HISS predicts that FeSi2 in P4/mmm (-2.4% biaxial strain in the (001) plane) has a lowest optical phonon at the zone centre (negative if imaginary) of 253.9 cm⁻¹. PBEsol gives body-centered tetragonal In a resistivity from phonons at 300 K (in the basal plane) of 7.311 μΩ cm, a resistivity from phonons at 300 K (along c) of 7.577 μΩ cm, an electron-phonon coupling constant λ of 0.858 and an electrons' mean free path at 300 K of 10.11 nm. In experiments on it, the resistivity is 8.33 μΩ cm (in the basal plane, 298 K), the resistivity is 8 μΩ cm (tetragonal, single crystal, along c, 298 K) and the electron–phonon coupling constant is 0.834 (fct, tunnelling spectroscopy). r2SCAN predicts that Zr2N2O in I4/mmm (-0.8% biaxial strain in the (001) plane) has a calculated smallest direct gap of 2.463 eV. HISS predicts that CsKH<sub>2</sub>S<sub>2</sub> in Pm (+2% biaxial strain parallel to (100)) has a calculated smallest direct gap of 4.540 eV. PET-OMAD-S (machine-learned potential) predicts that Ti2LiSb3 in P-4m2 has an elastic constant C44 of 41.35 GPa, a Poisson's ratio (Hill average) of 0.269, a longitudinal speed of sound in a polycrystal of 4.653 km/s, a transverse speed of sound in a polycrystal of 2.616 km/s and an elastic Debye temperature of 321.2 K. PET-MAD-S 1.6 (machine-learned potential) predicts that ordered Ge<sub>2.5</sub>Si<sub>1.5</sub>C in R3m has an elastic constant C44 of 50.80 GPa, a Poisson's ratio (Hill average) of 0.257, a Vickers hardness (empirical estimate) of 8.665 GPa, a longitudinal speed of sound in a polycrystal of 6.229 km/s, a transverse speed of sound in a polycrystal of 3.565 km/s and an elastic Debye temperature of 455.6 K. r2SCAN predicts that TaNb<sub>3</sub>AsP<sub>3</sub> in Pmm2 has a lattice constant a of 3.354 Å, a lattice constant b of 3.374 Å, a lattice constant c of 11.53 Å, a density of 7.989 g/cm³ and a mean distance to the nearest neighbour of 2.545 Å. PBEsol gives InSnF<sub>5</sub> in Immm (-1.5% biaxial strain parallel to (001)) a volume of 19.8 Å³/atom. MACE-MPA-0 (machine-learned potential) predicts that HfAl<sub>2</sub>Mn<sub>3</sub> in P4/mmm (remark: without LO-TO splitting) has a highest zone-center phonon frequency of 254 cm-1. AM05 predicts that Zr<sub>2</sub>Co<sub>2</sub>Ag in Immm (+1.5% (001) biaxial strain, out-of-plane dimension fixed) has a density of states within about 0.2 eV of the Fermi level of 0.876 states/eV per atom, a spin polarisation near the Fermi level of -4.69 % and a largest spin moment on one atom of 0.416 μB. HSE06 predicts that Mn<sub>4</sub>CP in I422 (remark: doubtful: it relaxed to a cell whose proportions differ from the given one's by over 8%) has a lowest optical phonon at the zone centre (negative if imaginary) of -374.0 cm⁻¹. GW (G₀W₀@PBEsol) gives ordered MgS<sub>0.5</sub>Te<sub>0.5</sub> in I-42d (P = 3 GPa) a calculated smallest direct gap of 3.952 eV. LDA predicts that Ga<sub>5</sub>N<sub>2</sub>As<sub>3</sub> in I-4m2 has a volume of 17.1 Å³/atom. HSE06 predicts that Zn<sub>3</sub>PCl<sub>3</sub> in Pm has a calculated band gap of 2.68 eV. MACE-MPA-0 (machine-learned potential) gives Nb<sub>4</sub>W<sub>3</sub>Mo<sub>2</sub> in P-3m1 (remark: without LO-TO splitting) a highest zone-center phonon frequency of 237 cm-1. r2SCAN gives Sr<sub>2</sub>AlBiO<sub>6</sub> in I4/m a formation energy of -2.49 eV/atom.